Formula  Symmetry  Case  Functional  Remark  Result
reaction CCCC* → 2 C2* on Al-terminated γ-TiAl(110)  -  -  rev-vdW-DF2  -  C–C separation in the transition state of the bond undergoing scission 1.88 angstrom; rigid-slab imaginary frequency at the first-order saddle point, given as a positive number 423 1/cm; Bader charge on the adsorbate in the transition state (net) -4.15 e; E_ZPE(TS) − E_ZPE(IS) -0.05 eV
an O vacancy near the interface of SiO2 on the polar faces of GaN  -  3.0 Å into the amorphous SiO2 from interface 1, the Ga face, (0001), of GaN against SiO2, total charge 0, reaction: Si-Si + H2 → Si-H + H-Si  r2SCAN meta-GGA  one path at one site in one model; may include a change elsewhere in the stack; not checked against measurements  E_IS relative to neutral site + H2(g) 0.04 eV; ΔE_TS vs. neutral site + H2(g) 2.58 eV; relative energy of the final state (zero: separated neutral site and H2 gas molecule) -0.04 eV
Σ33 (225)[1-10] symmetric tilt grain boundary in CsCl-type IrAl  -  -  r2SCAN meta-GGA  -  nearest-neighbour Al–Al spacing (minimum) 2.66 angstrom; shortest Al–Ir interatomic distance 2.40 angstrom; nearest-neighbour Ir–Ir spacing (minimum) 2.58 angstrom
zinc-blende SiGe  F-43m  B on Si's site, an ordered alloy, charge -1, atom: B with 4 Ge at 2.14 to 2.15 Å, part of the defect  PBEsol ΔSCF on r2SCAN geometries  such values missed their lab check, which had only other elements; metastable, as the same atoms form a lower defect; one k-point can split like atoms by about 0.3 eV  B 1s core-level binding energy shift relative to substitutional B on the Ge site in charge state -1 0.39 eV
amorphous Si3N4 surface with 4.3 NH2 nm⁻² and 4.3 NH nm⁻²  -  reaction SiH2I2 → SiH2I* + I*, 1.16 nm² of surface per supercell  rev-vdW-DF2//r2SCAN+rVV10  r2SCAN+rVV10 missed its lab check on barriers; its edge-sharing tetrahedra may be unusually reactive; one patch of a glass that a learned potential made; the slab has a lower form  apparent activation energy relative to the separated reactants -0.03 eV
the gas-phase dissociative ionization e⁻ + SF4Br → SF3Br⁺ + F + 2 e⁻  -  -  B2GP-PLYP-D3(BJ)//ωB97X-D3(BJ)  not checked against measurements; a species has a lower, rearranged form; the neutral has a lower form  E_th (thermochemical, 0 K) 11.09 eV
clean C54-TiSi2(001)  -  C atom (bonded to H, C and N) of intact adsorbed pyrrole, surface concentration Γ = 0.64 nm⁻²  RPBE ΔSCF on r2SCAN+rVV10 geometries  not checked against measurements; the thin slab distorts; the surface is metastable, as it has a lower form  core-level C 1s binding-energy shift (relative to C bonded to H, N and C in gaseous pyrrole, after adding the adsorbate-free surface's work function) -1.87 eV
C on Si's site near the interface of nitrided SiO2 on 4H-SiC(11-20)  -  2.3 Å into the 4H-SiC from interface 2, at a site bonded to 3 C + 1 N  r2SCAN meta-GGA  one site in one model; the same calculation in HSE06 missed its lab check  effective electron correlation energy, U_eff, of the defect in charge state 0 3.21 eV; effective electron correlation energy, U_eff, of the defect in charge state -1 0.29 eV
loss of one Cl atom from adsorbed SiH2Cl to the surface, forming SiH2* and Cl*, on Si-terminated WSi2(112) in the tetragonal phase  -  -  RPBE//rev-vdW-DF2  not checked against measurements  ΔE_r (each adsorbed species calculated separately) -0.38 eV
the gas-phase dissociation Ni(OAc)2⁺ → Ni(OAc) + OAc⁺ (rearranged)  -  -  ωB97M-V//ωB97X-D3(BJ)  not checked against measurements  fragmentation energy at 0 K 2.76 eV
SrPd2Si2  I4/mmm  r2SCAN structure  r2SCAN + SOC + Boltzmann transport with a constant mean free path  not checked against measurements  orbital magnetoresistance with the field perpendicular to the current (three-axis average, field × mean free path = 100 T nm) 1.2 %; orbital magnetoresistance with the field perpendicular to the current (three-axis average, field × mean free path = 1000 T nm) 32 %; orbital Δρ/ρ (B ∥ I, three-axis average, Bℓ = 100 T nm) 0.62 %; orbital Δρ/ρ (B ∥ I, three-axis average, Bℓ = 1000 T nm) 16 %
amorphous SiO_x (x = 1.75) in a supercell of composition Si40O70  -  reaction Si-O + NH3 → Si-NH2 + H-O of one molecule with one Si-O bond, attack at the Si of one SiO4 unit, 1.61 Å bond taken as typical, leaving O shared by 2 Si with a bridging angle of 142°  PBE0-D3(BJ) on r2SCAN+rVV10 geometries  the same calculation in r2SCAN+rVV10 missed its lab check on reaction energies; the glass is a bond-switching model  reaction energy relative to the gas-phase molecule and the pristine glass (negative = exothermic) 1.08 eV
a-Si4O5N2  -  one NH3 molecule, at the migration bottleneck of one glass model, centred 2.31 Å from the nearest atom before gas insertion, tightest contact 1.96 Å from guest H to host O  transition-state theory on r2SCAN+rVV10  not checked against measurements; a learned potential made the glass; may hold only below about 10^-3 Pa; one of the path's saddles is unconfirmed, so the barrier may be too low; uncertain by an order of magnitude or more; a real film may be far more permeable  base-10 logarithm of the gas permeability of that cell in mol/(m·s·Pa) at 25 °C in the dilute limit -21.5
near-interfacial oxygen vacancy in the SiO2/Si(110) system  -  within a-SiO2, 3.5 Å beyond interface 1, first shell of 2 Si  HSE06 hybrid DFT  one site in one model  total spin magnetic moment (q = +2) 0.00 μB; d_min(Si–Si) across the vacancy, q = +2 4.31 angstrom
disilicon dinitride oxide (Si2N2O)  Cmc21  Zn_Si, net magnetization 1 μB (q = -1), 0 μB (q = -2)  r2SCAN meta-GGA  from an extrapolated curve; such barriers missed their lab check, and real ones can be far lower  E_b,p (classical, CC diagram, q = -2 before capture) 0.57 eV
B-Nb2O5  C2/c  Mo on Nb's site  r2SCAN meta-GGA  -  shortest Mo–O bond length, q = 0 1.72 angstrom; off-center displacement of Mo (charge state 0) 0.06 angstrom; shortest Mo–O bond length, q = -1 1.80 angstrom; off-center displacement of Mo (charge state -1) 0.09 angstrom; shortest Mo–O bond length, q = -2 1.93 angstrom; off-center displacement of Mo (charge state -2) 0.14 angstrom